{"formula": "antiperovskite Ca3SnO", "sg": "Pm-3m", "xc": "DFT (LDA)", "remark": "doubtful", "lowest optical phonon at the zone centre (negative if imaginary) [cm⁻¹]": 122.3}
{"formula": "gallium scandium aluminum oxide GaScAl2O6", "sg": "R3", "case": "-2% biaxial strain parallel to (0001)", "xc": "DFT-PBEsol", "lattice constant a [Å]": 4.879, "lattice constant c [Å]": 13.44, "density [g/cm³]": 4.758, "mean distance to the nearest neighbour [Å]": 1.879, "shortest distance from Al to its first shell of neighbours [Å]": 1.848, "longest distance from Al to its first shell of neighbours [Å]": 1.963}